Calculations on Y3Tl (Pm-3m, cubic) with WC yield a calculated band gap Eg of 0.00 eV.

Calculations on CdTe (P4_2/mnm, tetragonal) (+2.25% shear deformation between [001] and [110]) with BLYP yield a calculated min. direct gap of 0.732 eV. Measurements on unstrained CdTe (cubic, F-43m) find a band gap of 1.45 eV.

With r²SCAN, we obtain for NbSiC2 (R3m, rhombohedral) (in the TiSiC2 lattice) a density of electronic states g(E) within roughly 0.2 eV on either side of the Fermi level of 0.401 states/eV per atom and an average Fermi velocity of 3.667 10⁵ m/s.

Calculations on Hf5Ir (C2/m, monoclinic) with HISS yield a calculated band gap Eg of 0.00 eV.

With PET-MAD-S 1.6 (machine-learned potential), we obtain for Sn2C11Si (R3m) (remark: without LO-TO splitting) a top zone-centre optical mode of 1301 cm-1.

Calculations on Cs3KPd2H4 (Amm2) with GGA-PBEsol (remark: doubtful) yield a mean clamped-ion dielectric constant of 5.367 and a zero-frequency electronic refractive index (directional average) of 2.317.

With r²SCAN, we obtain for Rh3Au5 (I-4m2, tetragonal) (remark: doubtful: it includes the strain energy of another functional's geometry) a formation energy from the elements of 0.19 eV/atom.

Calculations on rorisite (CaFCl) (P4/nmm, tetragonal) (biaxial ε∥ = +1.2%, (001) plane) with DD-r2SCANH yield a calculated band gap Eg of 9.23 eV.

Calculations on V6CrGe (Pm-3, cubic) (uniaxial strain ∥ [001]: +2.4%) with MS1 yield a density of electronic states g(E) within roughly 0.2 eV on either side of the Fermi level of 0.836 states/eV per atom.

Calculations on SrCaMgPAs (Cmc2_1, orthorhombic) with HSE yield a formation energy from the elements of -1.20 eV/atom.

With MS0, we obtain for YbPt (Pm-3m, cubic) a density of electronic states g(E) within roughly 0.2 eV on either side of the Fermi level of 0.198 states/eV per atom and an average Fermi velocity of 2.957 10⁵ m/s.

With PET-OMat-S (machine-learned potential), we obtain for Ni3Sn-type Ti3In (biaxial ε∥ = +1%, (0001) plane) a V/N of 18.4 Å³ per atom.

With r²SCAN, we obtain for Ir7Ge3Si (P-6m2) a ρ of 15.75 g/cm^3, a mean nearest-neighbour distance of 2.467 Å, a unit-cell parameter a of 4.079 Å, a lattice parameter c of 11.65 Å and a mean first-shell distance at the Ir site of 2.765 Å.

With HSE, we obtain for CsNa2AsO4 (I-42m, tetragonal) a calculated band gap Eg of 5.18 eV.

Calculations on CaB2Se4 (Cccm, orthorhombic) (in the CaB2S4 lattice) with GGA-PBEsol yield an incompressibility of 88 GPa.

With AM05, we obtain for Pb2MoO5 (I4mm, tetragonal) (remark: doubtful) a CBM effective mass of 4.61 mₑ.